InGaZnO4 with an amorphous structure, O atom (bonded to 1 In and 2 Ga; 3.87 Å from the defect) at interstitial H (charge -1; as a hydroxyl; nearest metals Ga at 2.5 Å, Zn at 2.7 Å, In at 3.0 Å, In at 3.2 Å and Zn at 3.6 Å) / DFT (r2SCAN) (remark: not checked against measurements; a learned potential made the glass; metals trap two of the electrons, and in HSE06 such forms are almost never as stable as charge +1; includes a lasting rearrangement of the glass; without the cell's charged background, about 0.2 eV higher per unit of positive charge; with the core hole its sign may differ) / initial-state contribution to the O 1s binding energy shift from the average over O atoms in the defect-free film: 0.41 eV / initial-state O 1s core-level shift (CLS) from the same atom's binding energy in the pristine structure: -0.04 eV